| compound | space group | method | remark | result |
|---|---|---|---|---|
| BiF<sub>6</sub>Ni | #148 | MS0 | doubtful | DOS spin polarization near E<sub>F</sub> 56.57 % |
| K<sub>2</sub>LiNa<sub>3</sub>Ni<sub>2</sub>O<sub>4</sub> | #21 | r²SCAN | - | DOS spin polarization near E<sub>F</sub> -100 %; maximum site-projected spin moment 0.767 Bohr magnetons; mixing enthalpy with respect to I4/mmm KNa<sub>2</sub>NiO<sub>2</sub> and I4/mmm KLi<sub>2</sub>NiO<sub>2</sub> 10.46 meV per atom |